First-principles data

K2Sc2As2O (I4/mmm, #139), neutral As_i defect, 35-atom simulation cell | PBEsol | DOS within ~0.4 eV of EF 0.169 states/eV per atom
CaCu2Zn2 (I4/mmm, #139), neutral Cu_i defect, 25-atom simulation cell | HSE06 | DOS within ~0.4 eV of EF 0.355 states/eV per atom
NbGeC2 (P3m1, #156), Ta_Nb defect (site 2 of 4), x_Ta = 25% | optB88-vdW | DOS within ~0.4 eV of EF 0.325 states/eV per atom
IrSn (P-3m1, #164), Lu_Sn defect, on 1 of 18 sublattice sites | PBEsol | DOS within ~0.4 eV of EF 0.449 states/eV per atom
USiS (P4/nmm, #129), neutral H_i defect, 24-atom simulation cell | PBEsol | DOS within ~0.4 eV of EF 1.536 states/eV per atom | DOS spin polarization near EF 52.83 % | total spin moment ms of the cell 14.01 Bohr magnetons | largest local magnetic moment (spin contribution) 1.438 Bohr magnetons
PuNTe (P4/nmm, #129), Sb_Te defect, x_Sb = 25% | rVV10 | DOS within ~0.4 eV of EF 1.437 states/eV per atom | DOS spin polarization near EF 77.08 % | total spin moment ms of the cell 16.34 Bohr magnetons | largest local magnetic moment (spin contribution) 3.764 Bohr magnetons
CaAu2In (Fm-3m, #225), neutral Au_In defect, 32-atom simulation cell | r²SCAN+SOC | DOS within ~0.4 eV of EF 0.345 states/eV per atom
Co2Si (Pnma, #62), Fe_Si defect, x_Fe = 25% | r2SCAN | DOS within ~0.4 eV of EF 0.719 states/eV per atom | DOS spin polarization near EF -34.29 % | total spin moment ms of the cell 10.51 Bohr magnetons | largest local magnetic moment (spin contribution) 2.820 Bohr magnetons
Ta2NbIr (P42/mmc, #131) | HSE06 | DOS within ~0.4 eV of EF 0.407 states/eV per atom
YSc4Hf (Amm2), Ti substituting for Y, 1 in 6 | HSE06 | DOS within ~0.4 eV of EF 1.116 states/eV per atom
Ti6Ga2As (P-62m, #189), Li_Ga defect, x_Li = 25% | r2SCAN | DOS within ~0.4 eV of EF 0.917 states/eV per atom
W3GeSi5 (Fmm2, #42) | r2SCAN | DOS within ~0.4 eV of EF 0.113 states/eV per atom
Y3ZrO (Pm-3m, #221), neutral V_O defect, 40-atom simulation cell | HSEsol | DOS within ~0.4 eV of EF 1.015 states/eV per atom
A15 Cr3Rh, Ti_Cr defect, on 1 of 24 sublattice sites | PBEsol | DOS within ~0.4 eV of EF 1.403 states/eV per atom | DOS spin polarization near EF 0.59 %
Hf4CuAg3Ge8 (I-42m, #121) | GAM | DOS within ~0.4 eV of EF 0.359 states/eV per atom
Pt2AgCuAl4 (Pmm2, #25), Ge_Al defect (site 4 of 4), on 1 of 16 sublattice sites | r2SCAN | DOS within ~0.4 eV of EF 0.275 states/eV per atom